Simulation summary

With LAK on r²SCAN geometries, we obtain for Sb_Ti-doped TiO2 anatase (I41/amd) at 3.12% Ti-site occupancy (9.1×10^20 cm^-3) (periodically repeated neutral dopants, lattice constants fixed at the undoped r2SCAN values, no SOC) (remark: not checked against measurements) a change in VBM energy due to doping, with the host atom cores as reference of -0.057 eV, a valence-band-edge spectral weight after doping of 99 %, a fraction of the valence band edge state on antimony of 0.1 %, a CBM energy of the doped crystal relative to the pristine CBM, after alignment at the host cores of 0.051 eV, a fraction of spectral weight preserved at the conduction band edge of 95 % and a Sb share of the CB edge of 0.1 %. With rev-vdW-DF2, we obtain for an ordered monolayer of the sulfonic acid C12H26O3S (R-SO3H → RSO3* + H*, R = dodecyl, H* on a surface anion) on bare (110) surface of RuO2 (molecules packed at 5.1 per nm², 2 to a cell) (remark: r2SCAN+rVV10's magnetism here may be an artefact; not every molecule is bonded to the surface; protons moved, so the layer isn't quite the equation's product; without spin, though the layer may be magnetic) a number of gauche defects in the chains of 0 per cell, a mean number of surface anchoring bonds of 1 per molecule and a mean O_ads–Ru_surf bond length of 2.11 angstrom. Calculations on the 4H polytype of SiC (P6₃mc) in which nitrogen occupies 0.781% of the silicon sites (3.8×10²⁰ dopants per cm³) (periodic array of neutral dopants, site beside 4 C (quasi-cubic), at the undoped r2SCAN lattice, site symmetry m) with r2SCAN (remark: not checked against measurements; another form is close in energy, and other methods may prefer it) yield an average distance from N to its nearest neighbors of 1.800 angstrom, a shortest N nearest-neighbor distance of 1.593 angstrom, a maximum nearest-neighbor (NN) distance d_max of N of 2.413 angstrom, an off-centre displacement of nitrogen of 0.31 angstrom, a total spin moment per impurity of 1 Bohr magnetons and an average first-nearest-neighbor (1NN) distance at the host site prior to substitution of 1.885 angstrom. Calculations on C on N's site next to Mg on B's site in h-BN in P63/mmc (at the measured lattice, charge +1, spin 1/2, about Cs symmetry, nucleus: C with 2 B at 1.49 Å and 1 Mg at 2.10 Å, part of the defect, 2.69 Å from the atom with the most spin) with r²SCAN on HSE06 geometries (remark: in a test radical the isotropic part was over 25% off the all-electron value) yield a ¹³C isotropic hyperfine parameter a_iso of 25.4 MHz and a ¹³C anisotropic hyperfine parameter b (A∥ = a + 2b) of -48.2 MHz. Calculations on a Ga atom (neighbours O at 1.86, 1.92, 2.11 and 2.25 Å; H at 1.53 Å; nearest metal Ga at 2.85 Å; 1.53 Å from the defect) at an O vacancy holding two H (charge 0; as two H on metals; the missing O was bonded to 2 In and 1 Ga; nearest metals Ga at 1.9 Å, Ga at 2.7 Å, In at 2.9 Å, Ga at 3.2 Å and In at 3.3 Å) in amorphous In-Ga oxide (In:Ga = 1:2) with r2SCAN (remark: not checked against measurements; a learned potential made the glass; with the core hole its sign may differ) yield a Ga 1s BE shift (initial state only) vs. mean Ga BE of the defect-free film of 0.14 eV and an initial-state chemical shift of the Ga 1s XPS binding energy from the same atom's defect-free value of -0.17 eV. Calculations on the (N_O + Zn_In) complex in bixbyite indium(III) oxide (charge -1, spin 1/2, on the In site with 6 O at a mean 2.19 Å, about C1 symmetry, nucleus: O with 3 In at 2.13 to 2.22 Å and 1 Zn at 2.20 Å, 2.92 Å from the atom with the most spin) with PBEsol on HSE06 geometries yield an isotropic ¹⁷O hyperfine constant A_iso of -5.92 MHz, a ¹⁷O anisotropic hfi parameter (A∥ − a)/2 of -5.29 MHz, a ¹⁷O NQCC of 1.61 MHz and a site spin magnetisation (Voronoi-cell integration) of 0.030 electrons. Calculations on the reaction O-H* + SiI4 → O-SiI3* + HI (first ligand exchange) on hydroxylated α-phase Al2O3(0001) at 15.3 bridging OH per nm² (computational cell spanning 1.37 nm^2) with transition-state theory on HSE06-D3(BJ)//r²SCAN+rVV10 (remark: r2SCAN+rVV10 missed its lab check on barriers) yield a log10 of the number of barrier crossings per second per free site from the gas at 1 Torr and 100 °C of -4.6, a log10 of the number of barrier crossings per second per free site from the gas at 1 Torr and 200 °C of -3.5, a log10 of the number of barrier crossings per second per free site from the gas at 1 Torr and 300 °C of -2.8, a log10 of the number of barrier crossings per second per free site from the gas at 1 Torr and 400 °C of -2.3, a log10 k for the surface reaction of the adsorbed reactant (k in s⁻¹, 100 °C) of -3.5 and a log10 k for the surface reaction of the adsorbed reactant (k in s⁻¹, 200 °C) of 0.0. With PBE0-D3(BJ) on r²SCAN+rVV10 geometries, we obtain for the reaction Si-O + H2 → Si-H + H-O of one molecule with one Si-O bond in densified glassy SiO2 (for one representative 1.63 Å Si–O bond, attacked Si coordinated by 4 O, leaving O by 2 Si, Si–O–Si angle 131°) (remark: the glass is a bond-switching model) a calculated band gap Eg at Γ of the pristine host (no molecule present) of 8.19 eV, a calculated zone-centre energy gap of the cell before the neighbouring molecule reacts of 8.26 eV and a calculated zone-center band gap of the reacted supercell of 7.93 eV. Calculations on an O atom (bonded to C, and to Pd of the surface; accepting an H bond from O) of intact adsorbed hexafluoroacetylacetone (enol) on pristine Pd(111) (0.95 nm⁻² coverage) with PBEsol ΔSCF on r²SCAN+rVV10 geometries (remark: its lab check passed, but had no case like this) yield a BE(O 1s) relative to the Fermi edge with single-line experimental calibration of 530.41 eV. Calculations on a kink in a step parallel to the [010] direction on the (100) facet of TiN (titanium mononitride) in Fm-3m (non-reconstructed vicinal (13 -1 3), kinks 6.3 Å apart, terraces 9.1 Å wide, N-rich kink (ΔN_N = +0.5 vs. crystal plus terraces), Ti site with CN = 4 (cutoff 2.53 Å)) with PBEsol yield an outward displacement from the bulk position normal to the vicinal surface of -0.14 angstrom, an average relative bond-length change Δd/d_bulk of -6.6 % and a centroid of the occupied d-projected DOS with respect to EF of -3.54 eV. With PBEsol on HSE06 geometries, we obtain for Nb on Mg's site in MgO in Fm-3m (charge +2, spin 1/2, about D4h symmetry, nucleus: Mg with 6 O at 2.05 to 2.15 Å, 3.04 Å from the atom with the most spin, mean of 4 alike) a ²⁵Mg nuclear quadrupole coupling constant of -1.55 MHz and a site spin magnetisation (Voronoi-cell integration) of 0.005 electrons. With rev-vdW-DF2, we obtain for CH3CH(CH3)NC(CH3)NC(CH3)CH3 loss from surface-bound Co(CH3CH(CH3)NC(CH3)NC(CH3)CH3), with both fragments remaining adsorbed, on Co/Si-terminated CoSi(100) (remark: this method puts whole depositions too far uphill) an energy change of the surface reaction, each species adsorbed on its own of 0.48 eV. Calculations on the reaction CuCl(TMEDA)* + H* (on O) → Cu vacancy holding 1 H + CuCl(TMEDA)(g) (TMEDA = tetramethylethylenediamine) at a top Cu atom (originally bonded to 1 O) on clean (111) surface of Cu2O (in-plane supercell area: 1.24 nm2) with r²SCAN+rVV10 (remark: not checked against measurements; another spin state is close in energy; its electronic state is in doubt) yield a desorption energy of the volatile etch product of 3.26 eV. Calculations on gaseous AlCl(NiPr2) (name: chloro(diisopropylamido)aluminium) with binary-encounter-Bethe (BEB) theory on G0W0 levels//ωB97X-D3(BJ) (remark: this method missed its lab check) yield a peak electron-impact TICS of 26.7 Å². With B3LYP-D4/C-PCM, we obtain for the second intermediate in the aqueous cleavage of the Si-N bond of Si(NH2)F2-N(SiH3)2 (a cluster model of silicon nitride) by H2F3⁻ (3 further explicit waters, etchant at 1 mol/L, associative path; at this point: adduct) a length of the Si–N bond to the leaving group of 1.729 angstrom. Calculations on the etch step (*Ge)(*GeH)2GeH + Br2(g) → (*Ge)(*GeH)GeHBr + *GeHBr (Br2 breaking the Ge-Ge chain bond) on Ge(110) with a single hydrogen atom chemisorbed on each first-layer germanium atom (lateral cell size: 1.36 nm²) with HSE06-D3(BJ)//r²SCAN+rVV10 (remark: its k-points omit Γ, so the gap may be too wide) yield a calculated E_gap (thin slab, incl. surface states, before reaction) of 2.47 eV, a highest occupied orbital energy of the initial slab on the absolute vacuum scale of -5.13 eV, a vacuum-aligned LUMO level of the starting slab of -2.66 eV, a calculated post-step slab gap (thin slab, incl. surface states, free of gaseous products) of 2.27 eV, an E_HOMO of the reacted slab (E_vac = 0, any gas product removed) of -5.52 eV and a vacuum-referenced energy of the slab's lowest unoccupied state after reaction and desorption of any volatile product of -3.25 eV.